DFT results

| Formula | Symmetry | Method | Remark | Excess enthalpy over a mechanical mixture of Pm-3m LaAlO3 and Pm-3m YAlO3 [meV per atom] |
|---|---|---|---|---|
| La3YAl4O12 | Im-3m | PBE | doubtful: the cell and its end members may not have kept one structure | 3.205 |
| LaYAl2O6 | P4/mmm | PBEsol | doubtful: it includes the strain energy of another functional's geometry | 4.259 |
| LaY3Al4O12 | Im-3m | PBEsol | doubtful: it includes the strain energy of another functional's geometry | 2.984 |
| La2YAl3O9 | P-3m1 | AM05 | doubtful: it includes the strain energy of another functional's geometry | 4.083 |